DFT results

antiperovskite MgCNi₃, B_C, 1 in 8 by DFT-PBE (remark: doubtful) → D(E) averaged from about 0.4 eV below to about 0.4 eV above EF 0.669 states/eV per atom
monoclinic Si4 Ta1 Ti1 (P2/c), Zr_Ti, 25% Zr by DFT-PBE → D(E) averaged from about 0.4 eV below to about 0.4 eV above EF 0.274 states/eV per atom